{"formula": "Al(CH₂CHCH₂)(N(CH₃)₂)2 adsorbed on Ni₂Al₃(10-11) terminated by aluminum", "xc": "detailed balance with unit sticking on rev-vdW-DF2", "remark": "this method missed its lab check on binding energies", "log10 of the desorption rate constant in s⁻¹ (200 °C)": -14.1, "log10 of the desorption rate constant in s⁻¹ (300 °C)": -7.8, "log10 of the desorption rate constant in s⁻¹ (400 °C)": -3.4}
{"formula": "Al(N(CH3)2)2(iPr-amd) adsorbed on Al-terminated NiAl(100)", "case": "iPr-amd: N,N'-diisopropylacetamidinate", "xc": "detailed balance with unit sticking on rev-vdW-DF2", "remark": "this method missed its lab check on binding energies", "log10 of the desorption rate constant in s⁻¹ (200 °C)": -8.0, "log10 of the desorption rate constant in s⁻¹ (300 °C)": -2.4, "log10 of the desorption rate constant in s⁻¹ (400 °C)": 1.4}
{"formula": "SiH₃OC(CF₃)(CHC(CF₃)(O)) on Rh(100)", "xc": "detailed balance with unit sticking on r2SCAN+rVV10//rev-vdW-DF2", "remark": "the same calculation in rev-vdW-DF2 missed its lab check on binding energies; some starts fell apart, so it may be short-lived", "log10 of the desorption rate constant in s⁻¹ (200 °C)": -16.1, "log10 of the desorption rate constant in s⁻¹ (300 °C)": -9.9, "log10 of the desorption rate constant in s⁻¹ (400 °C)": -5.5}
{"formula": "Al(iPr-amd)(C2H5)2 adsorbed on Al/Cu-terminated θ-CuAl2(101)", "case": "iPr-amd: N,N'-diisopropylacetamidinate", "xc": "detailed balance with unit sticking on r2SCAN+rVV10//rev-vdW-DF2", "remark": "the same calculation in rev-vdW-DF2 missed its lab check on binding energies", "log10 of the desorption rate constant in s⁻¹ (200 °C)": 8.7, "log10 of the desorption rate constant in s⁻¹ (300 °C)": 10.8, "log10 of the desorption rate constant in s⁻¹ (400 °C)": 12.2}
{"formula": "HfCpCl3 adsorbed on Si-terminated HfSi(210) (axes b < c < a)", "xc": "detailed balance with unit sticking on r2SCAN+rVV10//rev-vdW-DF2", "remark": "the same calculation in rev-vdW-DF2 missed its lab check on binding energies", "log10 of the desorption rate constant in s⁻¹ (200 °C)": -6.5, "log10 of the desorption rate constant in s⁻¹ (300 °C)": -2.1, "log10 of the desorption rate constant in s⁻¹ (400 °C)": 0.9}
{"formula": "AlH₂Cl adsorbed on the Al/Cu-terminated (001) surface of η2-CuAl, indexed with b < c < a", "xc": "detailed balance with unit sticking on r2SCAN+rVV10//rev-vdW-DF2", "remark": "the same calculation in rev-vdW-DF2 missed its lab check on binding energies", "log10 of the desorption rate constant in s⁻¹ (200 °C)": -7.3, "log10 of the desorption rate constant in s⁻¹ (300 °C)": -3.1, "log10 of the desorption rate constant in s⁻¹ (400 °C)": -0.2}
{"formula": "SiFI₃ on the Si-terminated (110) surface of Mo₅Si₃", "xc": "detailed balance with unit sticking on optB88-vdW//rev-vdW-DF2", "remark": "the same calculation in rev-vdW-DF2 missed its lab check on binding energies", "log10 of the desorption rate constant in s⁻¹ (200 °C)": 8.5, "log10 of the desorption rate constant in s⁻¹ (300 °C)": 10.0, "log10 of the desorption rate constant in s⁻¹ (400 °C)": 10.9}